Computed values

KCoF3 in P4/mmm, uniaxial strain ∥ [100]: -3%, transverse dimensions constant
functional: DFT (PBEsol)
avg. NN distance r_NN: 2.141 Å
distance from potassium to the closest atom in its first coordination shell: 2.789 Å
largest K–ligand distance in the first coordination shell: 2.851 Å

Al6P5As in Pmm2
functional: DFT-LDA
volume per atom: 20.4 Å^3/atom

NiZnTi2O6 in R3, -2% uniaxial deformation along [1-100]
functional: SevenNet-0 (machine-learned potential)
volume per atom: 10.5 Å^3/atom

NiCu3 in Cmmm, biaxially strained by +2.4% in the (100) plane
functional: r2SCAN meta-GGA
calculated band-gap energy: 0.00 eV
experiment: unstrained Cu0.75Ni0.25 (alloy, Fm-3m): band gap = 0 eV (metallic, no gap)

CdHgSSe in P3m1, uniaxial strain ∥ [0001]: +1.6%, transverse dimensions constant
functional: Stillinger-Weber (force field)
frequency of the lowest Γ-point optical mode (negative values denote imaginary frequencies): 64.34 cm⁻¹

Zr2S2SeTe, sheet, +6% biaxial strain in its plane
functional: r2SCAN+SOC
remark: doubtful
valence band maximum below the vacuum level: 5.77 eV

Ti2TaVSi4 in Pmm2
functional: DFT (PBE)
ρ_calc: 6.237 g/cm³
avg. NN distance r_NN: 2.569 Å
a: 3.494 Å
b-axis lattice constant: 7.561 Å
cell parameter along the c axis: 4.433 Å
mean distance between the tantalum site and the 12 closest atoms: 2.774 Å

Al2B2N3As in Pmm2
functional: rVV10
volume per atom: 14.4 Å^3/atom

TeMoO6 in P4/mmm, at 4.5 gigapascals
functional: DFT (PBEsol)
volume per atom: 13.3 Å^3/atom

rock-salt VH
functional: DFT (PBEsol)
volume per atom: 7.4 Å^3/atom

TaMo3S8 in Pmm2
functional: r2SCAN+rVV10
remark: doubtful
electronic density of states near the Fermi level (within about 0.4 eV): 0.210 states/eV per atom

Cd2Sn2S3Te in Pmmm
functional: r2SCAN meta-GGA
volume per atom: 24.3 Å^3/atom

SbVN2Cl2, two-dimensional (2D) nanosheet, -1.6% equibiaxial in-plane strain
functional: DFT (PBEsol)
avg. NN distance r_NN: 2.233 Å
distance between the outermost atomic planes: 6.326 Å
distance from chlorine to the closest atom in its first coordination shell: 2.586 Å
largest Cl–ligand distance in the first coordination shell: 2.834 Å

AuBr, two-dimensional (2D) nanosheet, uniaxial strain of +6% in the sheet plane, transverse to the shortest primitive vector
functional: DFT (PBEsol)
remark: doubtful
avg. NN distance r_NN: 2.484 Å
distance from bromine to the closest atom in its first coordination shell: 2.484 Å
largest Br–ligand distance in the first coordination shell: 2.484 Å

TiNbO4 in Pmn21
functional: SevenNet-l3i5 (machine-learned potential)
bulk modulus K: 205 GPa

PtAuZn2Ge2 in R3m
functional: DFT (PBEsol)
volume per atom: 17.9 Å^3/atom